Calculated properties

## BaSb2B4O12 [C2/c], negative charge carriers (e⁻)
r2SCAN + spin-orbit coupling results
thermopower S with 1e+21 carriers/cm³ at 300 K: -19 μV/K

## Hf3GeO8 [I-42m], Tb_Hf center, at (0, 0, 0) on Wyckoff site 2a, growth optimized to form this defect
r2SCAN with HSE06 band edges results
E_form at the VBM (q = 0): 1.90 eV
E_form at the VBM (q = -1): 2.62 eV

## Sc3Ni8Au [R3m]
r2SCAN results
main component V_zz of the EFG tensor at Au: 1.46 ×10²¹ V/m²
EFG asymmetry parameter η at the Au site: 0.00
absolute value of eQV_zz/h at the gold nucleus: 19.3 MHz
highest pure quadrupole resonance frequency of gold: 9.67 MHz

## HfTeS [P3m1]
r2SCAN+rVV10 results
luminous transmittance of a 10 nm thick film: 39 %

## MnFeAl2 [Pmmm]
r2SCAN + spin-orbit coupling results
Mn orbital magnetic moment (spin quantization axis along a): 0.017 μ_B
Fe orbital magnetic moment (spin quantization axis along a): 0.045 μ_B
Mn orbital magnetic moment (spin quantization axis along c): 0.016 μ_B
Fe orbital magnetic moment (spin quantization axis along c): 0.046 μ_B

## Fd-3m C(100) on P63mc CdS(10-10)
r2SCAN+rVV10 with HSE06 band edges results
barrier height for holes going from C to CdS: -0.17 eV
barrier height for electrons going from CdS to C: 2.94 eV

## V2MoMn [P4/mmm]
r2SCAN + spin-orbit coupling results
Mn orbital magnetic moment (spin quantization axis along c): 0.012 μ_B
Mn orbital magnetic moment (spin quantization axis along a): 0.011 μ_B

## ScSnSe3 [Cmc2_1], negative charge carriers (e⁻)
r2SCAN + spin-orbit coupling results
remark: The undoped crystal's own electrons and holes change the coefficient by 10 μV/K or more up to 10²⁰ per cm³ at 300 K, up to 10²¹ at 600 K and up to 10²¹ at 900 K, and the second set's often at heavier doping and lower temperature too. Those values, of which some even have their sign reversed, hang on the overlap, and on giving electrons and holes the same relaxation time. r2SCAN can close a real gap. HSE06 gives these bands no gap
thermopower S with 1e+20 carriers/cm³ at 900 K: 2 μV/K

## WMnCoIr [Pmmm]
r2SCAN results
main component V_zz of the EFG tensor at Co: -0.74 ×10²¹ V/m²
absolute value of eQV_zz/h at the cobalt nucleus: 7.53 MHz
highest pure quadrupole resonance frequency of cobalt: 1.61 MHz
main component V_zz of the EFG tensor at Ir: 8.16 ×10²¹ V/m²
EFG asymmetry parameter η at the Ir site: 0.72

## 4H-SiC/DyN0.39O0.91 interface
r2SCAN with hybrid band edges results
remark: a learned potential made the glass; 4f levels left out; this method missed its lab check
barrier height for holes going from 4H-SiC to DyN0.39O0.91: 0.306 eV

## Gd3Os4Ge13 [Pm-3n], Mössbauer hyperfine parameters of 189Os
r2SCAN results
Os Mössbauer quadrupole coupling constant e²qQ: 3.33 mm/s
main component V_zz of the EFG tensor at Os: 4.68 ×10²¹ V/m²
EFG asymmetry parameter η at the Os site: 0.01

## Zr4AuGe [P4/mcc]
r2SCAN results
main component V_zz of the EFG tensor at Au: 9.53 ×10²¹ V/m²
EFG asymmetry parameter η at the Au site: 0.00

## Tl2Fe3S4 [Ibam]
HSE06 results
calculated E_gap: 1.76 eV

## MgRhPd14 [Amm2]
r2SCAN + spin-orbit coupling results
orbital magnetic moment of rhodium with spins along the b axis: 0.101 μ_B
Rh orbital magnetic moment (spin quantization axis along a): 0.098 μ_B

## Cs2OsP2 [Ibam]
r2SCAN+rVV10 results
absolute value of eQV_zz/h at the osmium nucleus: 131 MHz
highest pure quadrupole resonance frequency of osmium: 70.6 MHz

## CrW2Te2Se4 [Pc]
r2SCAN+rVV10 results
vibrational free energy at 200 K: 9 meV per atom

## EuAu3(CN)6·3H2O [P63/mcm], 197Au Mössbauer spectrum
r2SCAN+rVV10 results
Au quadrupole splitting: -8.52 mm/s
main component V_zz of the EFG tensor at Au: -80.2 ×10²¹ V/m²
EFG asymmetry parameter η at the Au site: 0.11

## SrPdPt2 [R-3m]
r2SCAN results
main component V_zz of the EFG tensor at Pt: -20.0 ×10²¹ V/m²
EFG asymmetry parameter η at the Pt site: 0.61

## BiTa7O19 [P-6c2], W on Ta's site, site 2c at 1/3 2/3 0, in the growth that favours it most
r2SCAN with HSE06 band edges results
formation energy with the Fermi level at midgap: -0.45 eV

## CuHgPaTe3 [P21/m]
r2SCAN+rVV10 results
main component V_zz of the EFG tensor at Hg: -2.06 ×10²¹ V/m²
EFG asymmetry parameter η at the Hg site: 0.98

## NiPt2Cu [P4/mmm]
r2SCAN results
main component V_zz of the EFG tensor at Pt: 5.18 ×10²¹ V/m²
EFG asymmetry parameter η at the Pt site: 0.31

## Y4IrCu3 [Pmm2], Mössbauer hyperfine parameters of 193Ir
r2SCAN results
Ir quadrupole splitting: -2.58 mm/s
main component V_zz of the EFG tensor at Ir: -16.5 ×10²¹ V/m²
EFG asymmetry parameter η at the Ir site: 0.29

## La3Mn4Sn4 [Immm]
r2SCAN + spin-orbit coupling results
MAE/V: 0.25 MJ/m³
E_MAE: 0.11 meV per magnetic atom

## LaFeC2 [Amm2]
r2SCAN results
remark: With all its spins parallel, the crystal lies 116 meV per spin above this order in r2SCAN, which is far more than in the model. So its spins don't follow the model, and none of these values can be relied on
Curie-Weiss temperature θ_CW: -37 K

## Bi2Ge3S6 [C2/m], holes
r2SCAN + spin-orbit coupling results
remark: The undoped crystal's own electrons and holes change the coefficient by 10 μV/K or more up to 10¹⁸ per cm³ at 300 K, up to 10¹⁹ at 600 K and up to 10²⁰ at 900 K, and the second set's often at heavier doping and lower temperature too. Those values, of which some even have their sign reversed, hang on the gap, and on giving electrons and holes the same relaxation time. r2SCAN usually makes a gap too narrow. HSE06 gives these bands a gap of 0.38 eV
thermopower S with 1e+19 carriers/cm³ at 900 K: -11 μV/K

## Bi6TeO12 [R-3], Fe_Te center
r2SCAN+rVV10 with HSE06 band edges results
remark: further charges may be stable
classical activation energy for non-radiative electron capture by a centre of charge -2: 0.24 eV
peak emission energy E_em for electron capture at charge -2 (if radiative): 0.95 eV

## Mn2Co2NiPtGa2 [P-4m2]
r2SCAN + spin-orbit coupling results
MAE/V: -0.12 MJ/m³
E_MAE: -0.014 meV per magnetic atom

## orthorhombic Pd3S (001) deposited on cubic AlSb (110)
r2SCAN+rVV10 results
interface dipole potential: 0.72 eV

## cinnabar (HgS) [P3221], Hg migration by the vacancy mechanism, charge: 2, path: the easiest
r2SCAN+rVV10 on a learned potential's paths results
E_mig: 0.58 eV

## CsAuSiS3 [C2/m]
r2SCAN+rVV10 results
absolute value of eQV_zz/h at the gold nucleus: 766 MHz
highest pure quadrupole resonance frequency of gold: 383 MHz

## Rb2PbO3 [Cmc2_1], p-type conduction
HSE06 + spin-orbit coupling results
thermopower S with 1e+18 carriers/cm³ at 300 K: 710 μV/K
thermopower S with 1e+19 carriers/cm³ at 300 K: 512 μV/K
thermopower S with 1e+20 carriers/cm³ at 300 K: 311 μV/K
thermopower S with 1e+21 carriers/cm³ at 300 K: 96 μV/K

## Fe2Co3Ni4 [C2/m]
r2SCAN + spin-orbit coupling results
MAE/V: 0.072 MJ/m³
E_MAE: 0.0049 meV per magnetic atom
anisotropy field B_a: 0.11 T
magnetic hardness parameter κ: 0.18
theoretical maximum energy product: 134 kJ/m³